Computed values

r²SCAN run on Mg on Ga's site with added H near the interface of Al2O3 on GaN(0001), in the GaN, 3.5 Å away from interface 1 with Al2O3, gallium face (0001) (remark: one site in one model; its depth differs with its charge; this method missed its lab check) finished: relaxed O-H bond length, charge 0 = 0.979 Å, harmonic O-H stretch wavenumber, charge state 0 = 3400 cm^-1, anharmonic O-H stretch wavenumber, charge state 0 = 3132 cm^-1, harmonic vibrational frequency of the O-D stretch, charge 0 = 2475 cm^-1, anharmonic O–D stretching-mode wavenumber (q = 0) = 2333 cm^-1